DFT results

formula; symmetry; method; result
C4H10Cl2N6O4Zn; P21/c, No. 14; r2SCAN+rVV10; "effective electron mass in the b direction 2.3 m_0; electron effective mass along a direction 3° from [100] 3.0 m_0; electron effective mass at 3° from c* 10 m_0"
Na3Nd2YS6; C2/m; DFT-r2SCAN; "effective electron mass in the b direction 0.51 m_0; conduction-band effective mass along a 0.51 m_0; electron effective mass perpendicular to the ab plane 0.70 m_0"
Na2LiAg3Cl6; C2/m, No. 12; DFT-r2SCAN; "electron effective mass at 9° from c* 0.38 m_0; effective electron mass in the b direction 0.39 m_0; electron effective mass along a direction 9° from [100] 0.40 m_0"
CdMnSnCl6; P-31c, No. 163; r2SCAN+U+rVV10; "in-plane electron effective mass m*_ab 1.3 m_0; electron m* (∥ c) 0.88 m_0"
Sr2Fe2OSe2F2; I4/mmm, No. 139; DFT-r2SCAN; in-plane electron effective mass m*_ab 14 m_0
Ag5CdCl12; P-1; r2SCAN+rVV10; electron effective mass along an axis tilted 8 degrees from [1−1−1] 21 m_0
ZrSnO3; R-3, No. 148; r2SCAN+rVV10; "in-plane electron effective mass m*_ab 1.2 m_0; electron m* (∥ c) 1.8 m_0"
C13H16N4O2; P21212, No. 18; r2SCAN+rVV10; "electron m* (∥ c) 2.9 m_0; effective electron mass in the b direction 3.5 m_0; conduction-band effective mass along a 44 m_0"